Computed values

We ran DFT-PBEsol on KAuO₂ [C2/m] and found that its hole effective mass (harmonic mean over directions) is 1.554 m0, its isotropic shear modulus μ (Hill approximation) is 18.61 GPa, its E_Hill is 49.90 GPa, its Voigt-Reuss-Hill Poisson ratio ν_VRH is 0.341 and its isotropic aggregate V_P is 3.380 km/s.
We ran r²SCAN+D3(BJ) on AgGaCl₃Br [P1] (remark: doubtful) and found that its hole effective mass (harmonic mean over directions) is 6.566 m0.
We ran DFT-r2SCAN on Rb2SrSe2O8 [R-3m] (remark: doubtful) and found that its hole effective mass (harmonic mean over directions) is 4.994 m0.
When Sc₂CF₂ [P-3m1] is calculated with DFT-PBEsol (remark: doubtful), the hole effective mass (harmonic mean over directions) is 1.055 m0.
When MgCdZnO3 [Imm2] is calculated with rev-vdW-DF2, the hole effective mass (harmonic mean over directions) is 0.588 m0.
We ran DFT-PBEsol on LiScSn2O6 [R3] (remark: doubtful) and found that its hole effective mass (harmonic mean over directions) is 3.522 m0.
When Fr₃YF₆ [I4/m] is calculated with BEEF-vdW (remark: doubtful), the hole effective mass (harmonic mean over directions) is 6.080 m0.
When ordered K₀.₅Li₀.₅InSe₂ [I-4] is calculated with DFT-PBEsol (remark: doubtful: two programs disagree under PBEsol), the hole effective mass (harmonic mean over directions) is 0.853 m0.
When Zn₆S₂Te₃Se [Cm] is calculated with DFT-r2SCAN, the hole effective mass (harmonic mean over directions) is 0.281 m0, the isotropic shear modulus μ (Hill approximation) is 28.07 GPa, the E_Hill is 72.61 GPa, the Voigt-Reuss-Hill Poisson ratio ν_VRH is 0.293 and the isotropic aggregate V_P is 4.304 km/s.
We ran DFT-r2SCAN on ordered Cs₁.₅Rb₀.₅N₃Br [P4] (remark: doubtful) and found that its hole effective mass (harmonic mean over directions) is 3.221 m0.
We ran r²SCAN+D4+SOC on CuAgGa4As2S4 [C222] and found that its hole effective mass (harmonic mean over directions) is 0.244 m0 and its mixing enthalpy with respect to I-4m2 CuGa₂AsS₂ and I-4m2 AgGa₂AsS₂ is 7.569 meV/atom.
We ran DFT-PBEsol on Cu2InBSe4 [I-4] and found that its hole effective mass (harmonic mean over directions) is 0.190 m0, its isotropic shear modulus μ (Hill approximation) is 31.14 GPa, its E_Hill is 82.41 GPa, its ω_max(Γ) of the simulation cell is 528.5 cm-1, its mixing enthalpy with respect to I-42d CuInSe₂ and I-42d CuBSe₂ is 27.31 meV/atom and its Voigt-Reuss-Hill Poisson ratio ν_VRH is 0.323.
We ran optPBE-vdW on RbGaAsH [P3m1] (remark: doubtful) and found that its hole effective mass (harmonic mean over directions) is 0.125 m0.
We ran DFT-r2SCAN on Ca2MgS3 [P-3m1] and found that its hole effective mass (harmonic mean over directions) is 0.556 m0.
When ZnAl₂Se₃S [Cm] is calculated with PBEsol+D3 (remark: doubtful), the hole effective mass (harmonic mean over directions) is 0.699 m0.
When Ba₄Zr₃O₁₀ [I4/mmm] is calculated with mTASK (remark: doubtful), the hole effective mass (harmonic mean over directions) is 1.577 m0.